Calculated properties

PBE+D3(BJ) run on BiCuO2 (P4mm, #99) finished: mean density of states in a window of roughly ±0.2 eV centred on E_F = 0.188 states/eV per atom, average v_F = 5.218 10⁵ m/s
PBE+D3(BJ) run on SSeSi (P3m1, #156) finished: bulk modulus K = 45 GPa
GGA-PBE run on RuCoSnAl (P4mm) finished: mean density of states in a window of roughly ±0.2 eV centred on E_F = 0.364 states/eV per atom, near-E_F spin polarization = 4.08 %, largest single-site spin moment (m_max) = 0.496 Bohr magnetons
GGA-PBE run on GaN4Sc3 (R-3m, #166), (0001) biaxial strain, ε_∥ = -3.6%, ε_⊥ = 0 finished: strain energy per atom = 49.67 meV atom⁻¹, average in-plane normal stress (+ tensile, − compressive) = -21.57 GPa